With DFT-PBEsol, we obtain for ScBi2AlO6 (P21/c) a polycrystalline transverse sound velocity of 3.091 km/s and a Debye temperature (elastic) of 451.5 K. Calculations on ordered Cd₀.₂₅Hg₀.₇₅S₀.₅Te₀.₅ (R3m) with DFT (LDA) (remark: doubtful: it includes the strain energy of another functional's geometry) yield a formation energy from the elements of -0.21 eV per atom. Calculations on ordered LaAl₂Sn₀.₅Si₁.₅ (Amm2) with DFT-PBEsol yield a formation energy from the elements of -0.37 eV per atom. Calculations on Br substituting for Se in W3Se2Te4 (P-6m2) (1 in 8) with HSEsol (remark: doubtful) yield a total magnetization of the cell of 0.500 μB and a maximum local spin moment of 0.195 μB. With SOGGA, we obtain for MnB (I41/amd) a total magnetization of the cell of 27.91 μB and a maximum local spin moment of 1.825 μB. With r2SCAN+rVV10+SOC, we obtain for TiPd9Te2 (P4/mmm) a DOS within ~0.4 eV of EF of 0.699 states/eV per atom. With r2SCAN+SOC, we obtain for the (010) surface of TaW2Mo (Immm) (8.9 Å film) a DOS within ~0.2 eV of EF of 0.608 states/eV per atom. With r2SCAN+rVV10, we obtain for RbLiRhF₆ (P312) a formation energy from the elements of -2.42 eV per atom. With DFT (LDA), we obtain for Cd(Mg) (next to 4 Pt and 4 Rh) in Mg₃RhPt₂ (P-3m1) (1 out of 24) a DOS within ~0.4 eV of EF of 0.249 states/eV per atom. Calculations on the (111) face of La₆CSb₂ (Fm-3m) (film thickness 5.8 Å) with mBEEF (remark: doubtful: it includes the strain energy of another functional's geometry) yield a surface energy per unit area of 0.58 J m⁻². Calculations on Zr₂Pd₃PtSi₄ (C222) with DFT-r2SCAN yield a cell volume per atom of 15.9 Å^3/atom. Calculations on the (110) face of Ti₃Te₄ (C2/m) (film thickness 7.1 Å) with DFT (LDA) yield a DOS within ~0.2 eV of EF of 0.971 states/eV per atom. With PET-OMat-S+D3(BJ) (machine-learned potential), we obtain for a sheet of Sn3Se2S4 (P-1) (1 layer) a formation energy from the elements of -0.41 eV per atom. With DFT (LDA), we obtain for Sb substituting for As in Ga4NPAs2 (Amm2) (1 in 8) (remark: doubtful: it includes the strain energy of another functional's geometry) a substitution energy E_sub of 0.92 eV. With DFT-PBEsol, we obtain for Y substituting for Ti in TiCr2 (Fd-3m) (1 in 8) a DOS within ~0.4 eV of EF of 0.795 states/eV per atom. Calculations on Nb(Cd) in černýite (Cu₂CdSnS₄) (1 out of 4) with DFT-r2SCAN yield a lattice parameter along the a axis of 5.653 Å, a unit cell dimension c of 10.70 Å, a mean dopant–neighbour distance over the 4 closest atoms of 2.314 Å and a change in cell volume per atom of 0.722 %.